Simulation summary

Calculations on the point defect Cu$_\text{Ti}$ in anatase titanium(IV) oxide (space group No. 141) (charge -2, spin 1/2, about C2v symmetry, nucleus: Ti with 6 O at 1.86 to 2.01 Å, 3.71 Å from the atom with the most spin, mean of 2 alike) with HSE (remark: hardly checked against measurements for such a metal) yield a ⁴⁷Ti principal hyperfine coupling constant (smallest in magnitude) of -0.48 MHz, a ⁴⁷Ti hyperfine matrix eigenvalue with the second-largest absolute value of -0.94 MHz, a largest-magnitude principal value of the ⁴⁷Ti hyperfine tensor of -1.81 MHz and a core-polarization (CP) term of the ⁴⁷Ti contact hyperfine interaction of 0.68 MHz.
With GGA-PBEsol, we obtain for diffusion of the interstitial H along the Σ5 (001) twist grain boundary in diamond-cubic Si (charge 0) (remark: not checked against measurements; a lower path may exist) a migration barrier along [310] of 0.49 eV, a minimum migration barrier over directions, relative to the bulk value of 0.26 eV and a migration barrier in the easiest direction minus the bulk's, plus the segregation energy of -0.28 eV.
With r2SCAN+rVV10, we obtain for calcium-doped HfO$_2$ in the polar Pca2_1 phase, Ca on 3.12% of cation sites with compensating V_O on 1.56% of O sites ((111) film at 0% biaxial strain, one quasi-random Hf31CaO63 cell) an effective coordination number (ECN) of Ca of 5.9, an average bond length of Ca of 2.293 angstrom, an effective coordination number (ECN) of Hf of 6.7, an average bond length of Hf of 2.129 angstrom, an effective coordination number (ECN) of O of 3.4 and an average bond length of O of 2.130 angstrom.
Calculations on a Zn atom (bonded to 4 O; 3.16 Å from the defect) at an O vacancy holding one H (charge +1; as H on metal; the missing O was bonded to 2 In and 2 Zn; nearest metals Zn at 1.8 Å, Zn at 2.3 Å, In at 2.5 Å, In at 2.6 Å and Zn at 2.8 Å) in indium zinc oxide (amorphous, 1 In per 3 Zn) with r²SCAN (remark: such values missed their lab check; a learned potential made the glass) yield a QCC C_Q for Zn-67 of 17.4 MHz and a η (EFG) of 0.42.
With scalar-relativistic LDA, we obtain for an isolated pair of neutral Cr and Ru atoms (lowest electronic state found, relative to the separate atoms) (remark: not checked against measurements) an interaction energy ΔE$_{int}$ at 0.25 Å of 10737.4 eV, an interaction energy ΔE$_{int}$ at 0.3 Å of 7013.1 eV, an interaction energy ΔE$_{int}$ at 0.35 Å of 4685.3 eV, an interaction energy ΔE$_{int}$ at 0.4 Å of 3265.5 eV, an interaction energy ΔE$_{int}$ at 0.45 Å of 2339.6 eV and an interaction energy ΔE$_{int}$ at 0.5 Å of 1714.7 eV.
With r2SCAN-D4//ωB97X-D3(BJ), we obtain for the gas-phase abstraction RhCl3 + SiH3 → RhCl2 + SiH3Cl (remark: the same calculation in ωB97M-V missed its lab check on transition metals' reaction enthalpies; a ground state's spin is unsure) a Δ$_r$H(298 K) of -221.0 kJ/mol.
Calculations on the TS2 structure for aqueous-phase Ge–Si scission of GeH(OH)$_2$-SiH$_3$ (a molecular model of SiGe) by the OH⁻ anion (3 further explicit waters, etchant at 1 mol/L, associative path; at this point: Ge-Si breaks) with B3LYP-D4/C-PCM yield a d(Ge–Si) for the bond to the leaving group of 3.256 angstrom and an imaginary frequency magnitude of 98 cm⁻¹.
Calculations on the reaction OH(surface) + 1/2 Cl2(g) → Cl(surface) + 1/2 O2(g) + 1/2 H2(g) on hydroxylated α-Al$_2$O$_3$(0001) (15.3 nm⁻² bridging OH) with 5.1 nm⁻² of the OH exchanged for Cl (1.37 nm² cell) with HSE06//r2SCAN+rVV10 (remark: not checked against measurements; a rebuilt layer, which a real surface needn't reach) yield an average ΔE of reaction over the coverage range from zero to the present coverage of 1.88 eV.